{"formula": "In diffusion along the Σ5 (210)[001] symmetric tilt grain boundary in fcc Ir", "xc": "PBEsol", "remark": "the same calculation in r2SCAN missed its lab check", "migration barrier of the pair of substitutional In and a vacancy on Ir sites (along [001]) [eV]": 2.87, "migration barrier of the pair of substitutional In and a vacancy on Ir sites (along [1-20]) [eV]": 3.03, "migration barrier of the In interstitial or interstitialcy (along [001]) [eV]": 1.94, "migration barrier of the In interstitial or interstitialcy (along [1-20]) [eV]": 2.70}